DFT results

| Compound | Symmetry | Case | Method | Remark | Theoretical band gap [eV] | observed |
|---|---|---|---|---|---|---|
| Ag<sub>5</sub>Se<sub>2</sub>S(100) | Imm2, orthorhombic | t<sub>film</sub> = 6.6 Å | r²SCAN | - | 0.00 | - |
| IrRhZnSi(110) | F-43m, cubic | t<sub>film</sub> = 6.3 Å | HSEsol | - | 0.00 | - |
| AgAl<sub>5</sub>(10-10) | P-3m1, trigonal | t<sub>film</sub> = 7.4 Å | r²SCAN+SOC | - | 0.00 | - |
| Pd<sub>2</sub>AuCu<sub>4</sub> | Cmcm, orthorhombic | - | GGA-PBEsol | doubtful: it relaxed to a cell whose proportions differ from the given one's by over 8% | 0.00 | - |
| HfZrTiNi<sub>4</sub>AsP<sub>3</sub> | Pm, monoclinic | - | GGA-PBEsol | - | 0.00 | - |
| Ta5W6Mo | Immm | (001) surface, 6.8 Å film | HSEsol | - | 0.00 | - |
| AuCuAgIn<sub>4</sub> | P1, triclinic | - | DFT-LDA | - | 0.00 | - |
| RbICl(100) | P-1, triclinic | t<sub>film</sub> = 4.6 Å | DFT-LDA | - | 1.81 | - |
| VNi2Ga | P4/mmm | (110) surface, 5.6 Å film | r²SCAN | - | 0.00 | - |
| Sc<sub>6</sub>PtCu<sub>5</sub> | Cmmm, orthorhombic | - | r²SCAN | - | 0.00 | - |
| SnO2 | Pnma | (001) surface, 11.3 Å film | vdW-DF2 | - | 1.48 | bulk SnO2 (phase not stated): band gap 3.6 eV (bulk, approximate) |
| PtAgCu2 | I4/mmm | (100) surface, 6.0 Å film | HSE | - | 0.00 | - |